| Crystal | Symmetry | System | Theory | Remark | Result |
|---|---|---|---|---|---|
| bare m-HfO2(-111) | - | band of the Hf-Cl stretch of Cl bonded to Hf (one mode per cell) at the reacting site after the step MoCl5 → MoCl4* + Cl*, in-plane cell area of 1.3 nm² | r²SCAN+rVV10 | not checked against measurements; the product may have lower forms; less sure, as it couples to atoms that were held | infrared intensity per cell for polarization perpendicular to the surface 16 km/mol |
| gas-phase dissociative ionization e⁻ + MnCp(CO)2(NH3) → MnCp(CO)2 + NH3⁺ + 2 e⁻ | - | - | B2GP-PLYP-D3(BJ)//ωB97X-D3(BJ) | not checked against measurements; the double hybrid and the other functionals disagree; a ground state's spin is unsure; spin-contaminated | thermochemical reaction threshold ΔE(0 K) 11.86 eV |
| α-PbO2-type (TiO2)_16 cell with Sr occupying 1 and Ta occupying 2 of the Ti positions | - | stress-free, lowest-energy arrangement identified | DFT (PBEsol) | the same calculation in r2SCAN+rVV10 missed its lab check; the rutile cell can't hold a distortion that may lower it; the α-PbO2-type cell is partly reconstructed; these methods wrongly put other TiO2 phases below rutile; the α-PbO2-type cell's phonons weren't tested | total energy referenced to the rutile polymorph -55.0 meV per formula unit |
| 4H-SiC | P63mc | F on C's site next to Sc on Si's site, in its lowest form at each charge | r2SCAN meta-GGA | not checked against measurements | relaxation volume ΔV_rel of the 0 charge state 12.7 Å³; slope of the defect formation energy versus biaxial strain in the (001) plane (tensile positive) for charge state 0 -112 meV/%; strain derivative of the defect formation energy for uniaxial stress along [100] (tensile strain positive), charge state 0, minimum over defect orientations -77 meV/%; highest slope of formation energy vs. tensile strain among defect orientations, uniaxial stress along [100], charge 0 19 meV/% |
| bare Cu(111) | - | reaction CoCp(CO)2 → Co(C5H5)(CO)* + CO* (dissociative adsorption), 0.88 nm² cell | rev-vdW-DF2//r²SCAN+rVV10 | r2SCAN+rVV10 missed its lab check on barriers; a structure isn't fully relaxed | transition-state energy relative to the adsorbed state 0.29 eV; E_TS relative to separated reactants -0.60 eV; reverse activation energy 0.46 eV; overall energy barrier (largest rise from any state to a later one) 0.29 eV |
| Pt(CO) on PtSi(011) (axes b < a < c), Si termination, precovered with 5.1 Cl per nm² | - | in-plane cell area 1.58 nm² | rev-vdW-DF2 | this method missed its lab check on clean surfaces; the surface itself rearranges | ΔE_f [Pt(s), CH4(g), H2O(g), H2(g) reference] 1.85 eV; adsorption energy difference from the bare surface (positive if weaker) 0.65 eV |
| bare β-Ga2O3(010) | - | band of the antisymmetric Si-C stretch of CH3 bonded to Si (mixed with the rock of CH3 bonded to Si; one mode per cell) at the reacting site after the step SiMe3(NMe2) → SiMe3* + NMe2*, 1.4 nm² cell | rev-vdW-DF2 | such values missed their lab check in r2SCAN+rVV10; the product may have lower forms | ω_harm 661 cm⁻¹ |
| RuH(PF3) adsorbed on Ru/Si-terminated CsCl-type RuSi(110) precovered with 12.3 Si per nm² | - | 0.97 nm² cell | rev-vdW-DF2 | the surface itself rearranges | net QTAIM charge on the adsorbate -0.71 e; ΔWF on adsorption 0.37 eV; highest adsorbate normal-mode frequency (harmonic approximation) 1844 cm⁻¹ |
| H interstitial in amorphous In-Ga-Sn-Zn-O with atomic ratio In:Ga:Sn:Zn = 2:1:1:2 | - | averaged over sites | HSE06 hybrid DFT | a learned potential made the glass; not checked against measurements; only 9 of 18 sites gave a value; in r2SCAN it would probably ionise first at some sites; a larger cell would probably lower r2SCAN's barrier at most sites | min. single-hop energy barrier for hydroxyl formation from H bound to metal, charge state -1 1.15 eV |
| non-crystalline Ta3N5 | - | reaction Ta-N + HBr → Ta-Br + H-N of one molecule with one Ta-N bond, molecule-free reference at a typical 2.04 Å bond, attacked Ta 5-fold coordinated by N, leaving N bound to 4 Ta at 97°, 98° and 140° to the bond | r²SCAN+rVV10 | a learned potential made the glass | attacked-Ta Bader charge 2.53 e; Bader charge q(N) of the leaving atom -1.60 e |
| wurtzite GaN | P63mc | Fe on Ga's site next to Sc on Ga's site, charge 0, spin 5/2, about C1 symmetry, nucleus: Fe with 4 N at 1.94 to 1.97 Å, part of the defect and with the most spin | r²SCAN on HSE06 geometries | - | net unpaired spin inside the atomic Voronoi polyhedron 3.972 electrons |
| reaction MoCp(CO)2(NO)* → MoCp(CO)(NO)* + CO* on Mo(321) precovered with 10.8 NH per nm² | - | in-plane cell area 1.67 nm² | harmonic transition-state theory on rev-vdW-DF2 | this method missed its lab check on clean surfaces' barriers; the saddle has no imaginary mode on a rigid slab; an earlier saddle may be higher; may be too fast, as any rise to the separated fragments isn't counted | log10 γ (reaction probability per gas-phase collision with the surface, no blocking by the layer, 300 °C) 0.0 |
| Si(110), with one H on each top Si atom | - | etch step (*Si)(*SiH)2SiH + H2O(g) + H2O(g) → (*SiH)2SiH(OH) + *SiH + H2O(g) (H2O breaking the Si-Si back bond, with a second H2O as the proton's relay), 1.25 nm² cell | RPBE//r²SCAN+rVV10 | not checked against measurements | simultaneous adsorption energy of both reactant molecules (below zero when bound) -0.07 eV; ΔE (separated reactants → separated products) 0.17 eV; reaction energy ΔE at the most favourable site found (isolated reactants to isolated products) 0.05 eV; ΔE_rxn from isolated reactants to adsorbed products (before desorption) 0.03 eV; desorption energy of the gas-phase product 0.14 eV |
| reaction Ir(MeCp)(cod)* → Ir(cyclo[C(CH2)CHCHCHCH])(cod)* + H* on Ir(100) | - | cod: 1,5-cyclooctadiene | RPBE//rev-vdW-DF2 | this method puts whole depositions too far uphill; an adsorbate's ring lies on the surface, and has nearly left its metal | ΔE_r (each adsorbed species calculated separately) -1.94 eV |
| ZnGaInO4 | P2/m, #10 | Sn–Li defect pair (SnIn–LiZn), cation-ordered structure, In site coordinated by 6 O, average distance 2.19 Å, total magnetic moment 2 μB for q = +2 and 1 μB for q = +1 | HISS + one-dimensional multiphonon theory with HSE06 coupling | the pair isn't bound at some charges; such values missed their lab check badly, and real capture can be far faster | hole trapping cross-section at 300 K, direct multiphonon mechanism, trap charge +1 before capture 4.9e-20 cm² |
| α-quartz GeO2 | P3121, #152 | Li-on-Ge substitution (LiGe) | DD-RSH-CAM | a further charge may be stable | highest stable defect charge state 3 e; lowest stable charge state q -3 e |
| pyridine (C5H5N) on the clean (100) surface of nickel | - | molecular adsorption, coverage 1.04 nm⁻² | rev-vdW-DF2 | the same calculation in r2SCAN+rVV10 missed its lab check | E_slab+ads − E_slab − E_ads,free -2.42 eV |
| substitutional nitrogen (N_O) with additional hydrogen near the a-SiO2/a-InGaZnO4 heterointerface | - | at a depth of 1.3 Å in amorphous InGaZnO4 from interface 1 | HISS | one site in one model; a metastable level in HSE06; the passivant doesn't stay bonded at the defect; includes a wider rearrangement of the stack; an unsure charge correction; its depth differs with its charge; the same calculation in HSE06 missed its lab check | +3/+2 trap level above the valence band edge of amorphous InGaZnO4 1.86 eV |
| Cl at the [1-100](11-23) STGB in hcp Ru (tilt axis [1-100], boundary plane (11-23)) | - | solute swapped for a Ru atom 0.4 Å from the plane of the boundary, one per 0.83 nm² of boundary area | r2SCAN meta-GGA | this method missed its lab check | ΔE_seg (bulk Ru substitutional reference, negative = exothermic segregation) -2.21 eV |
| amorphous In-Ga-Zn oxide (In:Ga:Zn = 1:4:1) | - | Ga atom (bonded to 5 O; 3.36 Å from the defect) at an O vacancy holding one H (charge -1; as H on metal; the missing O was bonded to 1 In, 2 Ga and 1 Zn; nearest metals Ga at 1.7 Å, Zn at 2.1 Å, In at 2.3 Å, Ga at 2.6 Å and Ga at 3.4 Å) | HSE06 on r²SCAN geometries | such values missed their lab check; a learned potential made the glass; metals trap two of the electrons, and in HSE06 such forms are almost never as stable as charge +1; includes a lasting rearrangement of the glass | NQCC C_Q for Ga-71 12.0 MHz |
| zincblende Ge0.5Si0.5 | - | Rh-on-Si substitution (RhSi), ordered approximant, zero net defect charge, unpaired electrons: 1 | HSE06 hybrid DFT | rough, as its electronic state depends on the k-points | Rh self-force constant along the softest principal axis 12.9 eV/Å²; intermediate principal on-site spring constant k_mid of rhodium 12.9 eV/Å²; on-site force constant of Rh along the stiffest direction 15.3 eV/Å² |
| gas-phase Rh(C2H4)2(acac) + CH4 oxidative addition yielding RhH(C2H4)2(acac)(CH3) | - | acac: acetylacetonate | ωB97M-V//ωB97X-D3(BJ) | this method missed its lab check on transition metals' reaction enthalpies; a species has a lower, rearranged form | heat of reaction ΔH at 298 K 106.4 kJ/mol; reaction free energy ΔG at 100 °C and 1 bar 151.4 kJ/mol; reaction free energy ΔG at 200 °C and 1 bar 163.6 kJ/mol; reaction free energy ΔG at 300 °C and 1 bar 175.7 kJ/mol; reaction free energy ΔG at 400 °C and 1 bar 187.6 kJ/mol |
| α-cristobalite SiO2(101) surface with 4.9 single silanol groups per nm² | - | gain peak (mostly the antisymmetric C-H stretch of CH3 bonded to N; the highest in wavenumber of 3 such) in the infrared difference spectrum (after less before, reacting groups only, field normal to the surface, 20 cm-1 line width) of the step O-H* + HfCp(NMe2)3 → O-Hf(NMe2)3* + CpH, in-plane cell area of 1.6 nm² | r²SCAN+rVV10 | such values missed their lab check in r2SCAN+rVV10; the product may have lower forms | ω_harm 3078 cm⁻¹ |
| fourth transition state in the aqueous cleavage of the Hf-O bond of HfF3-OSi(OH)3 (a cluster model of a silicate of Hf) by HF2⁻ | - | 3 further explicit waters, etchant at 1 mol/L, a path on which the metal first binds the new group; at this point: Hf-O breaks | ωB97M-V/SMD//B3LYP-D4 | - | Hf(central)–O(leaving) Wiberg index 0.14; partial charge on the central Hf from IAO population analysis 1.88 e; q_IAO(leaving O) -0.87 e |
| hydroxylated α-Al2O3(0001) surface with 5.1 terminal and 5.1 bridging OH groups per nm² | - | C atom (bonded to O and 2 C; one of 2 alike) of intact adsorbed acetylacetone (enol), surface coverage 0.73 nm⁻² | HSE06 ΔSCF on r²SCAN+rVV10 geometries | not checked against measurements; a bond of the surface opens; less sure, as electrons probably drifted into a level that the hole pulls down | ΔE_B(C 1s) relative to C bonded to O and 2 C in the free Hacac molecule, C–O 1.25 Å, C–C 1.43–1.50 Å 0.90 eV |
| bare TiN(100) | - | C atom (bonded to 3 H and C; one of 4 alike) of intact adsorbed Hf(NEtMe)4, coverage 0.56 per nm² | PBEsol ΔSCF on r²SCAN+rVV10 geometries | not checked against measurements; the hole is probably overscreened in this small cell; a charge-transfer final state, so the main line may lie higher | core-level C 1s binding-energy shift (relative to C bonded to 3 H and C in gaseous Hf(NEtMe)4, after adding the adsorbate-free surface's work function) -1.04 eV |
| Mo(CO)6 on pristine rutile-type SnO2(110) | - | molecular adsorption, coverage 0.78 nm⁻² | RPBE-D3//r²SCAN+rVV10 | not checked against measurements; depends on the slab's thickness | E_slab+ads − E_slab − E_ads,free -0.60 eV |
| Re | P63/mmc, #194 | unsupported nanowire of diameter 1.05 nm with its axis along [10-10], made, 28 atoms per unit cell, T = 300 K, transport along the wire axis | PBEsol + non-self-consistent spin-orbit coupling on rescaled r²SCAN geometries | not checked against measurements; functionals differ widely on its moments | ballistic electrical conductance for a chemical potential shift of -0.2 eV 3.77 G₀; ballistic electrical conductance for a chemical potential shift of -0.1 eV 4.77 G₀; ballistic electrical conductance for a chemical potential shift of +0.1 eV 5.90 G₀; ballistic electrical conductance for a chemical potential shift of +0.2 eV 5.15 G₀ |
| HCN* on Si-terminated tetragonal WSi2(112) precovered with 14.5 Si*/nm² | - | in-plane cell area 1.24 nm² | rev-vdW-DF2 | an adsorbed state may be short-lived; the search may have missed a lower arrangement of the layer | net QTAIM charge on the adsorbate -1.33 e; ΔWF on adsorption -0.09 eV; highest adsorbate normal-mode frequency (harmonic approximation) 2880 cm⁻¹ |
| amorphous In-Ga-Zn oxide (In:Ga:Zn = 3:2:1) | - | Ga atom (bonded to 4 O; 3.14 Å from the defect) at interstitial H (charge -1; as a hydroxyl; nearest metals Zn at 2.2 Å, Zn at 2.4 Å, Zn at 2.5 Å, In at 3.0 Å and In at 3.1 Å) | r2SCAN meta-GGA | such values missed their lab check; a learned potential made the glass; the structure isn't a minimum in HSE06; it may ionize in a larger cell; metals trap two of the electrons, and in HSE06 such forms are almost never as stable as charge +1 | NQCC C_Q for Ga-71 14.2 MHz; EFG tensor asymmetry 0.66 |
| 2H-MoSe2 | P63/mmc, #194 | K-on-Mo substitution (KMo), atoms exchanged with reservoirs of the pure elements | rev-vdW-DF2 with HSE06 band edges | not checked against measurements | defect formation energy at mid-gap 5.93 eV; stable charge state q at midgap E_F -1 e |
| zircon-type HfSiO4 | - | Y-on-Hf substitution (YHf), total magnetic moment 1 μB for q = 0 and 0 μB for q = -1 | HISS | this method missed its lab check | (0/-) level relative to the valence band maximum 0.75 eV; (0/-) level's depth below the conduction band minimum 7.46 eV |